DFT results

At the HSE06-D3(BJ)//r2SCAN+rVV10 level, the etch step (*O)SiF3 + HCl(g) + H2O(g) → *OH + H2O(g) + SiClF3(g) (HCl breaking the last Si-O back bond, with H2O as the proton's relay; once the site has reacted with 2 HF) on α-cristobalite SiO2(101) with 4.9 single silanols per nm² (1.63 nm² cell) (remark: r2SCAN+rVV10 missed its lab check on barriers; a higher saddle may lie on the way; the saddle covers only a later part of the step; the saddle covers only part of the step; the saddle may be that of another motion) shows a reverse barrier (from the adsorbed products) of 0.34 eV.

At the RPBE//r2SCAN+rVV10 level, the reaction GeH3SiH3(g) → GeH3* + SiH3* (dissociative adsorption) at neighbouring atoms of two dimers in one row (bare Si and bare Si) on otherwise H-saturated Si(001)(2×1) (in-plane supercell area 2.36 nm²) (remark: r2SCAN+rVV10 missed its lab check on barriers; other bonds change too; the product isn't quite the equation's) shows a reverse barrier of 1.22 eV.